Within PBE0-D3(BJ)/SMD//B3LYP-D4 with no outer waters, the formation of [Cr(C6H5N3)(OH)(H2O)4]²⁺ from [Cr(H2O)6]³⁺ and C6H4N3⁻ in aqueous solution with release of H2O (ligand, in any protonation state: benzotriazole) (remark: the same calculation in ωB97M-V/SMD missed its lab check; the method's mean absolute error on like measurements is 8.8 log units) is found to have a log10 of the binding constant at 25 °C of 18.6.